## monoclinic GdLi$_4$O$_6$Sb [C2]
r²SCAN results
hole mass (at 9° from [10−1]): 1.9 m_e
hole mass (along b): 6.6 m_e
hole mass (at 7° from [101]): 10 m_e

## PaTl3Po4 [Cmmm]
r²SCAN+rVV10 results
hole mass (along c): 0.27 m_e
hole mass (along a): 0.45 m_e
hole mass (along b): 4.1 m_e

## monoclinic Cl$_8$Ga$_2$V [C2/c]
r²SCAN+U+rVV10 results
hole mass (along b): 16 m_e

## monoclinic AlBr$_3$ [P2$_1$/c]
r²SCAN+rVV10 results
hole mass (at 14° from a): 2.4 m_e
hole mass (along b): 5.4 m_e
hole mass (at 14° from the normal to the ab plane): 6.2 m_e

## rhombohedral Cu$_3$FeCmTi$_3$O$_{12}$ [R$\bar{3}$]
r²SCAN+U results
hole mass (in the ab plane): 1.4 m_e
hole mass (along c): 1.4 m_e

## monoclinic C$_2$F$_6$Na$_2$O$_4$Sb$_2$ [C2/c]
r²SCAN results
hole mass (along b): 1.6 m_e
hole mass (along c): 5.2 m_e

## monoclinic C$_6$H$_6$AgNO$_4$ [P2$_1$/c]
r²SCAN+rVV10 results
hole mass (along b): 10 m_e
hole mass (at 15° from [10−1]): 19 m_e

## Cr3H9S2O15 [P1]
r²SCAN+U+rVV10 results
hole mass (at 10° from [1−10]): 36 m_e
hole mass (at 15° from the normal to the ab plane): 41 m_e